Calculated properties

Crystal  Symmetry  System  Method  Remark  Result
ZrSiO4  I41/amd  W substituting for Si, 1 in 6  DFT-LDA  -  net spin magnetization integrated over the cell 2 μB; largest local magnetic moment (spin contribution) 1.121 μB
cubic perovskite SrSiO3  -  substitutional yttrium impurity at the strontium site, substituted fraction x = 1/8  AK13  doubtful  net spin magnetization integrated over the cell 0.408 μB; largest local magnetic moment (spin contribution) 0.042 μB
CdP2  Pna21  substitutional titanium impurity at the cadmium site, substituted fraction x = 1/8  DFT (r2SCAN)  -  net spin magnetization integrated over the cell 2 μB; largest local magnetic moment (spin contribution) 1.389 μB
Sr2ScGaO5  Cm  Zn substituting for Ga, 1 in 4  DFT (PBEsol)  doubtful: it relaxed to a cell whose proportions differ from the given one's by over 8%  net spin magnetization integrated over the cell 0.639 μB; largest local magnetic moment (spin contribution) 0.100 μB
ordered Mg0.5Zn0.5O  I-42d  substitutional lithium impurity at the zinc site, +0.75% equibiaxial strain parallel to (001), Li doping level 12.5%  DFT-LDA  doubtful: the moment doesn't fit the electron count, so bands are partly filled on this k-mesh  net spin magnetization integrated over the cell 0.815 μB; largest local magnetic moment (spin contribution) 0.069 μB
scheelite-type ScVO4  I41/a  Ru substituting for Sc, 1 in 10  LDA+U  -  net spin magnetization integrated over the cell 1 μB; largest local magnetic moment (spin contribution) 0.790 μB
IrCoZn  I4mm  Cu substituting for Co, 1 in 9  DFT (PBEsol)  doubtful  net spin magnetization integrated over the cell 8.609 μB
CaHOAt  C2/m  substitutional tellurium impurity at the astatine site, substituted fraction x = 1/8  hybrid DFT (HSE06)  doubtful  net spin magnetization integrated over the cell 0.000 μB; largest local magnetic moment (spin contribution) 0.000 μB
In6GaAlN8  Cm  neutral In vacancy (site 6 of 6), 32-atom cell  DFT (r2SCAN)  -  net spin magnetization integrated over the cell 3 μB; largest local magnetic moment (spin contribution) 0.680 μB
γ-InSe  R3m  Nb substituting for Se (site 1 of 2), 1 in 14  r²SCAN+rVV10  -  net spin magnetization integrated over the cell 1 μB; largest local magnetic moment (spin contribution) 1.046 μB
MgZrRhAl  F-43m  neutral rhodium antisite on the magnesium site, calculated in a cell of 32 atoms  hybrid DFT (HSE06)  doubtful  net spin magnetization integrated over the cell 0.250 μB; largest local magnetic moment (spin contribution) 0.101 μB
MgCdHgS3  P3m1  substitutional gallium impurity at the mercury site (site 2 of 2), substituted fraction x = 1/6  r²SCAN+D3(BJ)  doubtful: the moment doesn't fit the electron count, so bands are partly filled on this k-mesh  net spin magnetization integrated over the cell 0.556 μB; largest local magnetic moment (spin contribution) 0.053 μB
Ta2CrFe  Fm-3m  neutral tantalum vacancy, calculated in a cell of 32 atoms  optB86b-vdW  doubtful  net spin magnetization integrated over the cell 0.013 μB
ScAl2B3N6  Cm  substitutional oxygen impurity at the nitrogen site (site 3 of 6), dopant: O, 16.7%  DFT (r2SCAN)  -  net spin magnetization integrated over the cell 1 μB; largest local magnetic moment (spin contribution) 0.389 μB
KHS  Pmc21  substitutional phosphorus impurity at the sulfur site (site 2 of 2), substituted fraction x = 1/8  optB88-vdW  -  net spin magnetization integrated over the cell 1 μB
ordered ZnGa1.5Al0.5O4  R-3m  neutral zinc antisite on the gallium site, calculated in a cell of 28 atoms  DFT-LDA  -  net spin magnetization integrated over the cell 1 μB; largest local magnetic moment (spin contribution) 0.147 μB
Ca2Sb2O7  Fd-3m  Ge substituting for Sb, 1 in 8  DFT (PBEsol)  -  net spin magnetization integrated over the cell 1 μB; largest local magnetic moment (spin contribution) 0.229 μB
CsRbAuP  P21/m  neutral P vacancy, 32-atom cell  DFT (PBEsol)  doubtful  net spin magnetization integrated over the cell 0.250 μB; largest local magnetic moment (spin contribution) 0.013 μB
In3GaP4  R3m  neutral P vacancy (site 3 of 8), 48-atom cell  DFT (r2SCAN)  doubtful  net spin magnetization integrated over the cell 1 μB
CuCo2As2O8  P-1  Ge substituting for As, 1 in 8  DFT (r2SCAN)  -  net spin magnetization integrated over the cell 29 μB; largest local magnetic moment (spin contribution) 2.760 μB
Fe3Al2Si3  P-1  substitutional tungsten impurity at the iron site (8-fold site), substituted fraction x = 1/12  r²SCAN+rVV10  doubtful: the moment doesn't fit the electron count, so bands are partly filled on this k-mesh  net spin magnetization integrated over the cell 1.859 μB; largest local magnetic moment (spin contribution) 1.130 μB
Cs8SeCl5Br2  Imma  intermediate pair configuration  DFT (r2SCAN)  -  net spin magnetization integrated over the cell 2 μB; largest local magnetic moment (spin contribution) 0.863 μB; pair binding energy (negative = bound) 0.014 eV
Bi2Sb4Se4Te5  P1  neutral Se-on-Sb antisite (site 2 of 4), 30-atom cell  DFT-LDA  doubtful  net spin magnetization integrated over the cell 0.002 μB; largest local magnetic moment (spin contribution) 0.000 μB
RaSr2S3  P-3m1  neutral radium vacancy, calculated in a cell of 24 atoms  DSH  doubtful  net spin magnetization integrated over the cell 2 μB